compound  case  theory  remark  in-plane film stress, averaged over the two in-plane directions (tensile > 0) [GPa]
tetragonal (P42/nmc) Hf0.5Zr0.5O2 with Ba on 3.12% of the cation sites and compensating vacancies on 1.56% of the O sites  clamped to the polar phase's (001) plane at -1% biaxial strain, in its own lowest orientation, one quasi-random Zr16Hf15BaO63 cell  r2SCAN+rVV10  the tetragonal cell is distorted, and is tetragonal only on average  -2.3
m-phase ZrO₂ (P21/c) with a cerium content of 6.25% of all cations  in-plane lattice fixed to the polar phase's (111) plane at +1% biaxial strain, most stable orientation of this phase, one Zr₃₀Ce₂O₆₄ special quasirandom structure  r2SCAN+rVV10  -  -4.3